Computed values

Calculations on orthorhombic Ta2O5 (Cmmm) (ε_[010] = +2%, uniaxial) with DFT (PBE) yield a lattice constant a of 3.823 Å, a lattice constant b of 13.40 Å, a lattice constant c of 3.885 Å, a density of 7.371 g/cm³, a mean distance to the nearest neighbour of 1.951 Å and a shortest distance from Ta to its first shell of neighbours of 1.926 Å. Experimentally, unstrained Ta2O5 (L (β), orthorhombic, P21212) has a density of 8.31 g/cm³ (11-fold superstructure cell, X-ray density).
Calculations on trigonal ZnCd2S2Se (P3m1) with DFT (PBE) (remark: without LO-TO splitting) yield a highest zone-center phonon frequency of 303 cm-1.